Q: What does r²SCAN on HSE06 geometries give for the Mg_Hf-C_O complex in m-HfO2 (charge -1, spin 1/2, on the O site with 3 Hf at a mean 2.08 Å, about C1 symmetry, nucleus: O with 4 Hf at 2.11 to 2.28 Å, 2.54 Å from the atom with the most spin) (remark: this charge is never the stable one; the sign means little, as η is near 1)?
A: The nuclear quadrupole coupling constant of ¹⁷O is -1.09 MHz.

Task: estimate the RPBE//rev-vdW-DF2 result for the reaction H2* + Cl* → HCl* + H* on Sc/Si-terminated ScSi(010) (axes c < a < b) (remark: freeing the products takes more than this barrier; probably too high; no saddle, and the path may rise further; a reactant or product has no intact minimum).
Answer: maximum energy along the proposed reaction path, relative to the separately adsorbed reactants 1.97 eV